Computed values

## β-Ga2O3, sulfur dopant on an oxygen site next to an aluminum dopant on a gallium site
PBE0 results
remark: the host may rearrange around Al_Ga–S_O(+4); S_O(+4) may not be converged; the host may rearrange around S_O(+4)
binding energy Eb (> 0 is attractive) for (Al(Ga)-S(O))^{4+} from Al(Ga)^{0} + S(O)^{4+}: 0.01 eV